Simulation summary

formula & space group & system & method & remark & result \\
\hline
Ta2C & P-3m1 & Rh migration by the vacancy mechanism, on Ta's site, paired with a vacancy of Ta & PBEsol on r²SCAN geometries & not checked against measurements & vacancy–solute binding energy, positive for attraction 0.56 eV \\
amorphous HfO2 with 6.7 OH per nm² & - & F atom (bonded to Si, and to Hf of the surface) of intact adsorbed SiMe3F, coverage 0.84 per nm² & PBEsol ΔSCF on r²SCAN+rVV10 geometries & not checked against measurements; one small patch, and a learned potential made the glass & core-level F 1s binding-energy shift (relative to F bonded to Si in gaseous SiMe3F) -0.40 eV \\
MoSi$_{2}$(110)/w-Al$_{0.86}$Sc$_{0.14}$N(0001)/MoSi$_{2}$(110) heterostructure under short-circuit boundary conditions & - & 8 cation planes thick, ordered alloy with zigzag chains of the rarer cation, tetragonal MoSi2 strained to fit the film, abrupt single-domain model, at the interface that the polarization points away from & r²SCAN+rVV10 & not checked against measurements; the electrode is strained by up to 7.5%; an electrode reconstructed & d(outermost film cations–first electrode plane) 2.60 angstrom; buckling of the first electrode layer 0.60 angstrom; net charge of the nearer electrode half by Bader partitioning, normalised to interface area 5.02 e/nm²; mean Bader charge on the outermost nitrogen atoms of the film -2.22 e; maximum height of the film's N atoms above its outermost cation plane 0.74 angstrom \\
Si$_{2}$H$_{6}$(ads) → SiH$_{3}$SiH$_{2}$(ads) + H(ads) on TaSi$_{2}$(10$\bar{1}$2) (Si termination, Si precoverage 11.8 nm⁻²) & - & surface cell area 1.53 nm² & rev-vdW-DF2 & this method missed its lab check on clean surfaces' barriers; it binds differently on the clean surface; the clean surface's value is doubtful & change in transition-state energy from the clean surface, with both energies relative to the gas 1.44 eV \\
4H-SiC & - & pair made of interstitial F and C-site Cl, 4H polytype, charge +1, spin 1/2, on the hexagonal site of C, about C1 symmetry, nucleus: F with 1 Si at 1.75 Å, part of the defect, 2.81 Å from the atom with the most spin & HSE06 & in a test radical the isotropic part was over 25% off the all-electron value & smallest-magnitude ¹⁹F HFC tensor principal component 1.86 MHz; principal value of A(¹⁹F) with the second-largest magnitude -2.50 MHz; largest-magnitude principal value of the ¹⁹F hyperfine tensor -4.15 MHz; A$_{FC}$^core(¹⁹F) -0.36 MHz \\
TiTaN$_{2}$ & I4$_{1}$/amd & Ge diffusion via vacancies, ordered compound, not a random alloy, X_N–V_N pair (X = migrating atom) & r²SCAN & not checked against measurements; activation energies built on it missed their lab check & migration energy in the (001) plane 2.66 eV; upper-bound activation energy for migration in three dimensions 2.86 eV; highest saddle-point energy for solute jumps, relative to the most stable solute–vacancy pair 2.66 eV \\
the reaction Si3H8* + Cl* → SiH3SiH2SiH2* + HCl* on Si-terminated PtSi(011) (axes b < a < c) precovered with 6.3 Cl per nm² & - & 1.58 nm² cell & RPBE//rev-vdW-DF2 & the layer rearranges into a higher form than its reference, and a lower one may exist & ΔE‡ from the separately adsorbed reactants 2.64 eV \\
a 3-atom Sn cluster on Mo(110), with half a layer of O in threefold hollows (2×1) & - & lowest form found, unreacted with the surface & r²SCAN+rVV10 & this method missed its lab check & island binding energy per atom with respect to well-separated adatoms (> 0 if bound) -0.03 eV; adatom detachment energy (one atom, final state an isolated adatom) -0.09 eV; average binding energy per atom of the supported cluster, free-atom reference (positive = bound) 3.55 eV \\
In-Ga-Zn oxide (amorphous, 2:1:2 metal atomic ratio) & - & O atom (bonded to 2 Ga and 2 Zn; 3.93 Å from the defect) at an O vacancy with one H 2.3 Å away (charge -1; as H on metal; the missing O was bonded to 2 In and 1 Zn; the metals nearest to the vacant site are In at 1.6 Å, In at 1.8 Å, Zn at 2.3 Å, Zn at 2.8 Å and Zn at 3.3 Å) & r²SCAN & such values missed their lab check; a learned potential made the glass; metals trap two of the electrons, and in HSE06 such forms are almost never as stable as charge +1 & NQCC C_Q for ¹⁷O 1.49 MHz; electric field gradient asymmetry parameter 0.13 \\
product-side complex on the gas-phase ligand-exchange pathway from VCl$_{4}$ + Zn(C$_{2}$H$_{5}$)$_{2}$ to V(C$_{2}$H$_{5}$)Cl$_{3}$ + Zn(C$_{2}$H$_{5}$)Cl & - & in the doublet electronic state & PBE0-D3(BJ)//ωB97X-D3(BJ) & not checked against measurements & enthalpy relative to the separated reactants at 298 K -99.6 kJ mol⁻¹ \\
gaseous Al(MeCp)Me & - & name: methyl(methylcyclopentadienyl)aluminium & binary-encounter-Bethe (BEB) theory on G0W0 levels//ωB97X-D3(BJ) & not checked against measurements & rate coefficient for ionization by electron impact (Maxwell–Boltzmann distribution, k_BT_e = 2 eV) 1.7e-15 m³/s; rate coefficient for ionization by electron impact (Maxwell–Boltzmann distribution, k_BT_e = 3 eV) 8.6e-15 m³/s; rate coefficient for ionization by electron impact (Maxwell–Boltzmann distribution, k_BT_e = 5 eV) 4.1e-14 m³/s; rate coefficient for ionization by electron impact (Maxwell–Boltzmann distribution, k_BT_e = 10 eV) 1.8e-13 m³/s \\
gas-phase reaction ZrH$_{2}$Cl$_{2}$ + H$_{2}$ → ZrH$_{3}$Cl + HCl & - & - & ωB97X-D3(BJ) & - & r_Zr–H (new bond in product 1) 1.84 angstrom; Zr–H Mayer bond order in the first product (new bond) 0.96; net atomic charge of Zr in the first product by Hirshfeld partitioning 0.70 e; length of the new hydrogen–chlorine bond in the second reaction product 1.28 angstrom; Mayer bond order of the new H-Cl bond in the second product 0.99 \\
gaseous RuEt(CO)2 & - & name: dicarbonyl(ethyl)ruthenium & G0W0@ωB97X-D3(BJ)//ωB97X-D3(BJ) & not checked against measurements & negative of the energy of occupied level 13 relative to vacuum, counted from the highest, degenerate levels grouped 15.9 eV; negative of the energy of occupied level 14 relative to vacuum, counted from the highest, degenerate levels grouped 16.0 eV; negative of the energy of occupied level 15 relative to vacuum, counted from the highest, degenerate levels grouped 18.5 eV; negative of the energy of occupied level 16 relative to vacuum, counted from the highest, degenerate levels grouped 20.3 eV; negative of the energy of occupied level 17 relative to vacuum, counted from the highest, degenerate levels grouped 24.6 eV; negative of the energy of occupied level 18 relative to vacuum, counted from the highest, degenerate levels grouped 34.3 eV \\
H_i in a-In-W-O (In:W = 5:1) & - & charge -1, H coordinated to In at 1.69 Å, nearest-neighbour O of H at 2.50 Å & r²SCAN & a learned potential made the glass; this method's wavenumbers just missed their lab check & frequency of the highest harmonic H mode 1854 cm⁻¹; Bader net charge on hydrogen -0.27 e \\
MgO & - & pair made of Mg-site Ti and Mg-site B, charge -1, spin 1, about Cs symmetry, nucleus: O with 4 Mg at 1.89 to 2.09 Å and 1 Ti at 2.08 Å, 2.08 Å from the atom with the most spin & r²SCAN on HSE06 geometries & - & ¹⁷O nuclear quadrupole coupling e²Qq/h 3.86 MHz; net unpaired spin inside the atomic Voronoi polyhedron -0.005 electrons \\
ZrC & Fm-3m & W on Zr's site, rich limits set by the pure elements or spontaneous vacancies, ignoring other compounds & r²SCAN & not checked against measurements & heat of solution of bulk tungsten at the Zr-rich limit 0.91 eV; heat of solution of bulk tungsten at the C-rich limit -0.23 eV \\
acid hydrolysis of the Si–Si bond in the silicon cluster model Si(SiH$_{3}$)$_{3}$-SiH$_{3}$ by H$_{3}$O⁺ in aqueous solution & - & dissociative reaction path, 1 M etchant, 3 added explicit waters & ωB97M-V/SMD//B3LYP-D4 & this method missed its lab check; the change with temperature is unreliable; probably too high, as the hydronium must stay beside the bond & Gibbs free energy barrier at 80 °C (largest rise from the reactants or any preceding minimum) 221.8 kJ mol⁻¹; log₁₀(k$_{TST}$/s⁻¹) per bond (80 °C, [etchant] = 1 M) -19.9; Gibbs free energy barrier at 160 °C (largest rise from the reactants or any preceding minimum) 235.2 kJ mol⁻¹; log₁₀(k$_{TST}$/s⁻¹) per bond (160 °C, [etchant] = 1 M) -15.4 \\
amorphous Ga-Zn oxide (Ga:Zn = 1:2) & - & Zn atom (bonded to 4 O; 3.14 Å from the defect) at interstitial H (charge -1; as a hydroxyl; nearest metals Zn at 2.4 Å, Zn at 2.6 Å, Zn at 2.6 Å, Zn at 2.6 Å and Zn at 2.7 Å) & LAK on r²SCAN geometries & such values missed their lab check; a learned potential made the glass; metals trap two of the electrons, and in HSE06 such forms are almost never as stable as charge +1; includes a lasting rearrangement of the glass & ⁶⁷Zn C_Q 18.9 MHz \\
gaseous SnClI3 & - & name: chlorotriiodotin & G0W0@ωB97X-D3(BJ)//ωB97X-D3(BJ) & not checked against measurements & negative of the energy of occupied level 8 relative to vacuum, counted from the highest, degenerate levels grouped 22.2 eV; negative of the energy of occupied level 9 relative to vacuum, counted from the highest, degenerate levels grouped 25.1 eV \\
a-InGaZnO$_{4}$ (6.9 OH/nm²) & - & band of the antisymmetric N-C stretch of CH3 bonded to N (mixed with the rock of CH3 bonded to N; one mode per cell) at the reacting site before the step O-H* + O-SiMe2(NMe2)* → (O)2SiMe2* + HNMe2 (earlier: SiMe2(NMe2)2 binds at O-H and loses NMe2 as HNMe2), cell area 1.2 nm² & rev-vdW-DF2 & not checked against measurements; one small patch, and a learned potential made the glass & out-of-plane IR intensity per cell 0.0 km/mol \\
Ta & P4$_{2}$/mnm & migration of the Li interstitial & RPBE on r²SCAN geometries & not checked against measurements & transition-state solution energy of Li, highest saddle, vs. elemental bulk Li 3.72 eV \\
TiN & Fm$\bar{3}$m & free-standing [111] nanowire (d = 1.26 nm), 96 atoms per unit cell, composition Ti$_{48}$N$_{48}$, T = 300 K, transport along the wire axis & PBEsol on rescaled r²SCAN geometries & not checked against measurements & G$_{ball}$ 5.14 G₀; area-specific ballistic conductance G$_{bal}$/A 0.325 ×10¹⁵ S/m²; conductance per unit cross section relative to bulk in the ballistic limit 0.244; σ/σ$_{bulk}$ (same constant τ) 0.0622; relative contribution of the majority spin channel to the total ballistic conductance 60 % \\
Sc substituting for one Si atom at a depth of 2.1 Å in Sc-terminated ScSi(010) & - & lattice constants c < a < b, Sc shifts off the site in the relaxed structure & r²SCAN+rVV10 on rescaled rev-vdW-DF2 geometries & the same calculation in rev-vdW-DF2 missed its lab check on pure metals; a host atom moved far off its site & Sc_Si defect formation energy with chemical potentials from solid Sc and solid Si 2.99 eV \\
amorphous InGaO_x (In/Ga = 1/5) & - & O atom (bonded to 1 In and 2 Ga at 1.82 to 2.09 Å), defect-free quenched configuration #6 & HSE06 on r²SCAN geometries & such values missed their lab check; a learned potential made the glass & NQCC C_Q for ¹⁷O 6.21 MHz \\
a free-standing (101) film of 8 cation layers cut from polar orthorhombic (Pca21) Hf0.5Zr0.5O2 & - & polar axis c, Hf and Zr in alternate planes, with 1 × (O²⁻ added on the positive face and O²⁻ taken off on the negative face) per 37 Å² cell & r²SCAN+rVV10 & not checked against measurements; includes the effect of the field from its faces' net charge; the bare film is only metastable; it may have no barrier to the lower form; only metastable & reaction energy per pair of charges placed on the surfaces, relative to the clean slab (negative if favourable) 0.504 eV \\
GaAl$_{7}$N$_{8}$ & Cm & Ga-site Pt, chemically ordered alloy & r²SCAN & - & net atomic charge of Pt from Bader analysis, defect charge state +3 1.18 e; net atomic charge of Pt from Bader analysis, defect charge state +2 1.02 e; net atomic charge of Pt from Bader analysis, defect charge state +1 0.84 e; net atomic charge of Pt from Bader analysis, defect charge state 0 0.63 e; net atomic charge of Pt from Bader analysis, defect charge state -1 0.31 e; net atomic charge of Pt from Bader analysis, defect charge state -2 -0.14 e \\
clean α-quartz SiO$_{2}$(0001) with siloxane-bridge termination & - & etch step (*O)SiF3 + Cl2(g) → *OCl + SiClF3(g) (Cl2 breaking the last Si-O back bond; once the site has reacted with 3 HF), 1.44 nm² surface cell & HSE06-D3(BJ)//r²SCAN+rVV10 & not checked against measurements & adsorption energy E$_{ads}$ before reaction (negative = exothermic) -0.25 eV; overall reaction energy (isolated reactants to isolated products) 1.39 eV; final-state energy relative to the separated reactants (products still adsorbed) 1.14 eV; energy required to desorb the volatile reaction product 0.25 eV \\
a free-standing (100) film of 6 cation layers cut from polar orthorhombic (Pca21) HfO2 & - & polar axis c, 1×2 cell, bare, doped with 1 Y for Hf and 1 interstitial H per 51 Å² cell, dopants in the outermost cation layer & r²SCAN on r²SCAN+rVV10 geometries & the same calculation in r2SCAN+rVV10 missed its lab check; the doped film is only metastable; the doped film is only metastable with the dopants in the middle & yttrium segregation energy with respect to the slab center (negative values favor segregation) -1.762 eV per Y \\
initial complex formed between MoOCl$_{3}$F and HF in the gas phase before protolytic cleavage to MoOCl$_{2}$F$_{2}$ and HCl & - & spin-zero state & r²SCAN-D4//ωB97X-D3(BJ) & not checked against measurements & enthalpy relative to the separated reactants at 298 K -29.8 kJ mol⁻¹ \\
substitutional W on an In site near the amorphous HfO$_{2}$/amorphous In$_{3}$GaZn$_{2}$O$_{8}$ interface & - & 0.7 Å into the amorphous In3GaZn2O8 from interface 2, at a site bonded to 6 O, Fermi level at the VBM of amorphous In3GaZn2O8, against bcc W and tetragonal In & HISS & one site in one model; a hybrid's energy for a metal is a doubtful reference; not checked against measurements & defect formation energy E$_{f}$ for q = +1 -3.05 eV \\
ZrO$_{2}$:(La,Ta) in the polar Pca2₁ phase, on 6.25% and 6.25% of cation sites respectively & - & epitaxially strained to the (001) plane of the polar phase at -2% biaxial strain, in its own lowest-energy orientation, single Zr$_{28}$La$_{2}$Ta$_{2}$O$_{64}$ SQS & LDA & not checked against measurements & energy above the polar Pca2_1 film -23.2 meV per formula unit \\
pristine (010) facet of β-phase Ga$_{2}$O$_{3}$ & - & N atom (bonded to 2 C, and to Ga of the surface) of intact adsorbed pyridine, areal coverage of 0.73 per square nanometer & r²SCAN ΔSCF on r²SCAN+rVV10 geometries & not checked against measurements; the surface is metastable, as it has a lower form & initial-state part of the N 1s shift (relative to N bonded to 2 C in gaseous pyridine) 3.24 eV \\